DFT results

Q: What does DFT-PBE give for F_{O} in ilmenite-type lithium niobate in R-3, #148 (1/24 substitution) (remark: doubtful: it includes the strain energy of another functional's geometry)?
A: The substitutional energy is 0.32 eV.

Q: What does RPBE give for a neutral Sb vacancy in AuSb2 in Pa-3 (24-atom cell)?
A: The electronic density of states near the Fermi level (within about 0.4 eV) is 0.467 states/eV per atom.